Simulation summary

Crystal	System	Method	Wiberg bond index (WBI) for the Hf-N bond to the departing group	IAO charge on the central Hf atom [e]	IAO charge q(N) of the leaving atom [e]
second transition state in the aqueous cleavage of the Hf-N bond of HfF3-NH2 (a cluster model of the oxidised surface of a nitride of Hf) by F⁻	3 further explicit waters, etchant at 1 mol/L, a path on which the metal first binds the new group; at this point: Hf-N breaks	ωB97M-V/SMD//B3LYP-D4	0.12	1.82	-0.84